BiSbSe2Te (R3m), neutral Bi-on-Sb antisite, 35-atom cell by revPBE+D3 -> computed largest Eg near the Fermi energy 0.436 eV, computed HOMO-LUMO gap 0.436 eV; vs measured: undoped BiSbSe2Te (phase not stated): band gap 0.3 eV (single crystal, approximate, bulk gap of topological insulator)